PBEsol run on OH-terminated α-cristobalite SiO2(101) with 4.9 single Si-OH groups per nm², band of the Ge-O stretch of OH bonded to Ge (mixed with the motion of the slab's own bonds; the lower in wavenumber of 2 such; one mode per cell) at the reacting site after the step Ge-O-H* + Hf(NMe2)4 → Ge-O-Hf(NMe2)3* + HNMe2 (earlier: GeCl4 binds at O-H and loses Cl as HCl, then H2O replaces the grafted group's Cl with OH, releasing HCl (three times)), 1.6 nm² cell (remark: such values missed their lab check in r2SCAN+rVV10; the product may have lower forms; less sure, as it couples to atoms that were held) finished: harmonic normal-mode frequency = 699 1/cm